formula & symmetry & case & functional & remark & result \\
\hline
hydroxylated m-HfO$_2$(001) at a bridging OH coverage of 7.6 nm⁻² & - & C atom (in C6H16HfN2; bonded to 3 H and N; one of 2 alike) of the adsorbed product of the step O-H* + O-Hf(NEtMe)3* → (O)2Hf(NEtMe)2* + HNEtMe (earlier: Hf(NEtMe)4 binds at O-H and loses NEtMe as HNEtMe), coverage 0.95 per nm² & PBEsol ΔSCF on r2SCAN+rVV10 geometries & not checked against measurements; the product may have lower forms & core-level C 1s binding-energy shift (relative to C bonded to 3 H and N in gaseous Hf(NEtMe)4) -0.35 eV \\
ZrO$_2$ with the monoclinic P21/c crystal structure & - & clamped to the polar phase's (001) plane at +3% biaxial strain, in its own lowest orientation & LDA & not checked against measurements & shortest edge of the pseudocubic cell 5.067 Å; middle edge of the pseudocubic cell 5.167 Å; longest edge of the pseudocubic cell 5.370 Å \\
Ni-terminated Ni$_2$Si(100) surface (δ phase, cell edges b < a < c) dosed with Ni(PF$_3$)$_4$ and then SiH$_3$N(CH$_3$)$_2$ during thermal ALD of Ni$_2$Si & - & doses: 10 Pa for 2 s then 100 Pa for 10 s, with 5 s purges & a mean-field microkinetic model on r2SCAN+rVV10//rev-vdW-DF2 (worse than guessing on published processes) & this model missed its lab check; growth from the precursor alone may be false; saturation is unsure, as dense layers rebuild the surface; unlimited, CVD-like growth from an endless supply of gas, off the film's composition; the cycles swing, perhaps falsely, and their mean is taken & net Ni growth per cycle (300 °C) 0.74 atoms/nm²; net Si growth per cycle (300 °C) 1.5 atoms/nm²; net Ni growth per cycle (400 °C) 0.67 atoms/nm²; net Si growth per cycle (400 °C) 1.3 atoms/nm² \\
α-cristobalite SiO$_2$(101) with 4.9 Q3 silanols (single Si-OH) per nm² & - & reaction O-Hf(C5H5)(NMe2)2* + H2O2 → O-Hf(C5H5)(NMe2)(OOH)* + HNMe2 (co-reactant's ligand exchange; following O-H* + HfCp(NMe2)3 → O-Hf(C5H5)(NMe2)2* + HNMe2; the grafted Hf is bonded to one O of the surface), 1.63 nm² cell & transition-state theory on ωB97M-V//r2SCAN+rVV10 & r2SCAN+rVV10 missed its lab check on barriers; a barrierless path may exist & log10 of the rate of crossing the barrier in s⁻¹ (from the gas at 1 Torr, per free site, 200 °C) 4.3; log10 of the rate of crossing the barrier in s⁻¹ (from the gas at 1 Torr, per free site, 300 °C) 3.6; log10 of the rate of crossing the barrier in s⁻¹ (from the gas at 1 Torr, per free site, 400 °C) 3.1; log10 of the rate constant of crossing the barrier in s⁻¹ (from the adsorbed state, 100 °C) 8.8; log10 of the rate constant of crossing the barrier in s⁻¹ (from the adsorbed state, 200 °C) 9.5; log10 of the rate constant of crossing the barrier in s⁻¹ (from the adsorbed state, 300 °C) 9.9 \\
perovskite SrTiO$_3$ with 1 V_Ti + 2 V_O per 4 f.u. & - & lowest arrangement found, stress-free, space group Cm, pseudocubic axes a ≤ b ≤ c, single domain at 0 K and fixed strain & LDA & the same calculation in r2SCAN+rVV10 missed its lab check; functionals disagree on whether it's polar; the cell is polar, so this may be a frozen ferroelectric's response; omits the quantum motion that keeps real SrTiO3 non-polar & mean static permittivity 59.0; static permittivity along a 29.7; static permittivity along b 21.1; static permittivity along c 126 \\
amorphous AlOF & - & reaction Al* + 3 F* + 2 SiI4(g) → Al vacancy + AlFI2(g) + 2 SiFI3(g) at a top Al atom (originally bonded to 4 F and 2 O), in a rebuilt form of the surface, 1.39 nm² cell & RPBE//r2SCAN+rVV10 & r2SCAN+rVV10 missed its lab check on which materials etch; one site of one small amorphous model & overall reaction energy per atom removed 2.63 eV \\
an isolated pair of neutral O and Ar atoms & - & lowest electronic state found, spin-unrestricted & scalar-relativistic LDA & unlike r2SCAN's & net number of unpaired spins (0.15 Å apart) 0.00; net number of unpaired spins (0.2 Å apart) 0.00; net number of unpaired spins (0.25 Å apart) 0.00; net number of unpaired spins (0.3 Å apart) 0.00; net number of unpaired spins (0.35 Å apart) 0.00 \\
ZnS & F$\bar{4}$3m & intrinsic stacking fault (ISF) on (111), under 3% tensile strain along the plane's normal, counting the work against that constant stress, repeated every 45 Å & TASK on r2SCAN geometries & not checked against measurements; a shift away from the gap comes only from the repetition & calculated band gap narrowing -0.006 eV; valence band edge relative to the perfect crystal's 0.003 eV; conduction band edge relative to the perfect crystal's 0.010 eV \\
reaction CH$_2$CCCCH$_2$* → CH$_2$CC* + CH$_2$C* on Ru/Si-terminated CsCl-type RuSi(110) & - & - & harmonic transition-state theory on RPBE//rev-vdW-DF2 & - & log10 of the forward rate constant in s⁻¹ (200 °C) 6.8; log10 of the forward rate constant in s⁻¹ (300 °C) 8.0; log10 of the forward rate constant in s⁻¹ (400 °C) 8.9; log10 of the backward rate constant in s⁻¹ (300 °C, per site at unit coverages) 4.3; log10 of the reaction probability per collision from the gas (300 °C) -3.8 \\
gas-phase dissociative ionization e⁻ + AlH3(NCMe) → AlH3 + MeCN⁺ + 2 e⁻ & - & NCMe: acetonitrile & B2GP-PLYP-D3(BJ)//ωB97X-D3(BJ) & not checked against measurements & thermochemical threshold energy at 0 K 12.94 eV \\
Ru(tmm)(CO)3 adsorbed on Ru(0001) precovered with 1.9 tmm per nm² & - & 1.59 nm² cell, tmm: trimethylenemethane & RPBE//rev-vdW-DF2 & the same calculation in rev-vdW-DF2 missed its lab check on clean surfaces; an adsorbed state may be short-lived & change in adsorption energy from the clean surface (positive if weaker) 0.92 eV \\
wurtzite GaN with 16.7% Y on the cation sublattice & - & (0001) film at 0% biaxial strain, one quasi-random Ga40Y8N48 cell, uniform polarization reversal through the layered hexagonal structure & LDA & not checked against measurements & switching barrier 442.2 meV per formula unit; energy of the reversed state relative to the start, with the dopants left in place 2.8 meV per formula unit \\
clean AlN(10-10) & - & band of the N-H stretch of NH bonded to Al and N (one mode per cell) at the reacting site after the step N2H4(g) → N2H3* + H* (at two bonded surface atoms (bare Al and bare N)), 1.2 nm² cell & PBEsol & the product may have lower forms & mean length of the stretching bonds 1.024 Å \\
Fe replacing Ti at the 180° (100) DW in tetragonal-phase PbTiO$_3$ & - & with a and b clamped to SrTiO3, charge -1, defect at (0.5, 0.5, 0.5) of the non-polar parent's cell, one defect per 65 Å² of wall, wall moving held flat & LDA on r2SCAN+rVV10 geometries & not checked against measurements; uncorrected for its images' field, which can attract the wall; may not be converged with the cell's length & barrier for the wall to step through the defect (easier direction) 0.288 eV; barrier for the wall to step through the defect (harder direction) 0.290 eV; highest overall climb for the wall to pass the defect (easier direction) 0.414 eV; highest overall climb for the wall to pass the defect (harder direction) 0.416 eV \\
clean RuAl(110) surface & - & surface Al atom (bonded to 6 Ru and 3 Al, and to O of the adsorbate; 0.1 Å above the adsorbate-free surface's top heavy atom) beside intact adsorbed HCHO, coverage 1.00 per nm² & PBEsol ΔSCF on r2SCAN+rVV10 geometries & its lab check passed, but had no case like this; its calibration, in a metal, may not carry over & core-level Al 2p3/2 binding energy (from the Fermi level, calibrated to one measured line) 72.29 eV \\
Mg(NH$_2$)⁻ + F dissociation channel of electron attachment to an isolated MgF(NH$_2$) molecule & - & - & ωB97M-V//ωB97X-D3(BJ) & not checked against measurements & thermochemical threshold energy at 0 K 5.04 eV \\
Al & Fm$\bar{3}$m & pair of off-center substitutional F atoms on Al sites, 108-site supercell & RPBE on rescaled r2SCAN geometries & the same calculation in r2SCAN missed its lab check on indium's pairs in Cu and Ag; takes r2SCAN's k-mesh correction, which is too large for this functional; may include binding to the vacancy beside F; the two sharing one site, which wasn't tried, may be lower; the interaction reaches far, so further shells and periodic images may matter & binding energy (of the most stable configuration found, positive if they attract) 1.024 eV \\
otherwise H-saturated Si(110) & - & reaction Cl* + H* → HCl(g) (recombinative desorption) at two bonded surface atoms (Ge-Cl and Ge-H), 1.25 nm² cell & rev-vdW-DF2//r2SCAN+rVV10 & not checked against measurements & reaction energy (to the separated products) 1.87 eV; reaction energy (to the adsorbed products, before desorption) 1.62 eV; desorption energy of the gaseous product 0.25 eV \\
diamond-cubic Ge & - & Cl interstitial defect, in the lowest form on its migration path & HSE06 & a rival form or path lies close; the same calculation in r2SCAN missed its lab check & lowest principal value of the elastic dipole (positive if it expands the crystal) (charge +1, Fermi level at the valence band top) 5.6 eV; middle principal value of the elastic dipole (positive if it expands the crystal) (charge +1, Fermi level at the valence band top) 6.7 eV; highest principal value of the elastic dipole (positive if it expands the crystal) (charge +1, Fermi level at the valence band top) 24.8 eV \\
Si(100)-(2×1), with one Br on each dimer atom & - & etch step (*Si)2SiBr2 + HBr(g) → (*Si)SiBr3 + *SiH (HBr breaking the Si-Si back bond; once the site has reacted with 1 HBr), 1.18 nm² cell & HSE06-D3(BJ)//r2SCAN+rVV10 & r2SCAN+rVV10 missed its lab check on barriers; a lower path may exist; includes the strain of a crowded layer & activation barrier (from the adsorbed state) 1.90 eV; transition-state energy (relative to the separated reactants) 1.62 eV; reverse barrier 1.88 eV; overall barrier (largest rise from any state to a later one) 1.90 eV \\
tetragonal (P42/nmc) phase of HfO$_2$ doped with Mg on 3.12% of cation sites, with 1.56% of the O sites vacant for charge compensation & - & clamped to the polar phase's (111) plane at +1% biaxial strain, in its own lowest orientation, one quasi-random Hf31MgO63 cell & HSE06 on r2SCAN+rVV10 geometries & the same calculation in r2SCAN+rVV10 missed its lab check; the tetragonal cell is distorted, and is tetragonal only on average & energy relative to the polar Pca21 film 48.7 meV per formula unit \\
[Sn(OH)(H$_2$O)$_3$]+ in water & - & distorted seesaw, singlet & ωB97M-V/SMD//B3LYP-D4 with no outer waters & - & intrinsic atomic orbital charge on Sn 1.18 e; intrinsic atomic orbital charge on the hydroxide ligand -0.60 e; mean intrinsic atomic orbital charge per water ligand 0.14 e; intrinsic atomic orbital charge on the most positive H 0.437 e \\
cyclo[CH$_2$CH$_2$CH$_2$CH$_2$CH](ads) on Al$_3$Ti(110), Al-terminated & - & - & optB88-vdW//rev-vdW-DF2 & the same calculation in rev-vdW-DF2 missed its lab check & formation energy (against CH4(g) and H2(g)) 3.68 eV \\
Ta(CH$_3$O)$_5$(NH$_3$) on N-terminated ε-TaN(10$\bar{1}$1) & - & - & RPBE//rev-vdW-DF2 & the same calculation in rev-vdW-DF2 missed its lab check & formation energy (against Ta(s), CH4(g), H2O(g), NH3(g) and H2(g)) 1.46 eV \\
alpha-AuSe & - & r2SCAN structure, axes b < c < a & LAK & without dispersion, so weakly bound layers or chains may lie too far apart; its Fermi surface is small, so slight doping could change this greatly & product ρλ of resistivity and mean free path (constant mean free path, from the conductivity's mean over directions) 156 ×10⁻¹⁶ Ω m² \\
hydroxylated bixbyite-phase In$_2$O$_3$(111) with 3.4 × 10¹⁴ bridging OH per cm² & - & band of the umbrella of CH3 bonded to Si (3 modes per cell) at the reacting site after the step O-H* + SiMe3(NMe2) → O-SiMe3* + HNMe2, 1.8 nm² cell & rev-vdW-DF2 & such values missed their lab check in r2SCAN+rVV10; the product may have lower forms & harmonic wavenumber (intensity-weighted mean) 1224 cm-1 \\
AlSb & F-43m & slip by 1/2[1-10] on (111), in the shuffle set, under 2% tensile biaxial strain in the plane & r2SCAN & not checked against measurements & unstable stacking fault energy (also relaxed sideways) 974 mJ/m²; fraction of the slip at the energy's maximum (also relaxed sideways) 0.5 \\
short-circuited Ru(0001)/Pca2_1-Hf$_{0.5}$Zr$_{0.5}$O$_2$(111)/Ru(0001) heterostructure & - & 6 cation planes thick, ordered alloy, hcp Ru strained to fit the film, abrupt single-domain model, polarization counted from cubic fluorite, with W in place of all the outermost cations and 1 O added for each outermost cation at its top interface, polarized toward the top interface, at the interface that the polarization points toward & r2SCAN+rVV10 & not checked against measurements; the film became distorted at an interface; the film reconstructed here & distance from the film's outermost cations to the electrode's first plane 3.54 Å; buckling of the electrode's first plane 0.12 Å; Bader charge of the nearer half of the electrode 3.39 e/nm²; mean Bader charge of the film's outermost O -0.94 e; greatest height of the film's O beyond its outermost cations 1.72 Å \\
isolated Ar⁰–Au⁰ atom pair & - & lowest electronic state found, head-on collision, by centre-of-mass energy & scalar-relativistic Hartree-Fock & not checked against measurements & distance of closest approach (at 1000 eV) 0.620 Å; distance of closest approach (at 3000 eV) 0.4356 Å \\
pristine Mo(110) & - & reaction [C6H5N]H* + SiH2(NEt2)2 → [C6H5N]SiH2(NEt2)* + HNEt2 (SiH2(NEt2)2 = bis(diethylamino)silane) at a full inhibitor layer of aniline (bound by aniline → C6H6N* + ½ H2; 2.6 per nm²), 1.54 nm² cell, gas at 10 Pa & transition-state theory on optB88-vdW//r2SCAN+rVV10 & not checked against measurements; an unconfirmed saddle; with estimated vibrations & Arrhenius activation energy of the reaction from the adsorbed state (250 °C) 1.60 eV; log10 of the rate constant of the reaction from the adsorbed state in s⁻¹ (250 °C) -3.7; log10 of the reverse rate constant in s⁻¹ (250 °C) 1.9; log10 of the reaction probability per collision (250 °C) -14.9 \\
gas-phase reaction CuI2 → CuI + I & - & - & a collision-limit estimate on r2SCAN-D4//PBE0-D3(BJ) & not checked against measurements; spin-orbit coupling is treated only roughly & log10 of an upper bound on the high-pressure rate constant in s⁻¹ (200 °C) -8.3; log10 of an upper bound on the high-pressure rate constant in s⁻¹ (300 °C) -4.1; log10 of an upper bound on the high-pressure rate constant in s⁻¹ (400 °C) -1.0 \\
NiAl & Pm$\bar{3}$m & Al-site Mn & optB86b-vdW on r2SCAN geometries & not checked against measurements & solution energy (against bulk Mn and bulk Al) 1.19 eV \\